compound & symmetry & theory & result \\
\hline
copper gallium diselenide & P3m1, #156 & DFT (r2SCAN) & minimum Ga–Se interatomic distance 2.34 angstrom; minimum Cu–Se interatomic distance 2.37 angstrom \\
Sr2MgSn & Fm-3m, #225 & DFT (r2SCAN) & average Bader volume per Sr atom 22.7 Å³; average Bader volume per Mg atom 34.2 Å³; average Bader volume per Sn atom 55.0 Å³ \\